DFT results

compound  case  functional  remark  result
splitting of chemisorbed (CH3)3CNH2 into adsorbed (CH3)3CNH and a hydrogen adatom on Si-terminated TaSi2(10-12)  -  rev-vdW-DF2  this method missed its lab check  activation energy from the adsorbed reactant 0.96 eV; E_a,app (from the gas-phase reactant) -0.20 eV
GaF3 (01-12) with one GaF3 unit added  reaction Ga(CH3)2* + F* → GaF(CH3)2(g) at the added Ga atom (originally bonded to 6 F), 2.01 nm² supercell  RPBE//r²SCAN+rVV10  not checked against measurements; a state may be metastable  etch product desorption energy 1.39 eV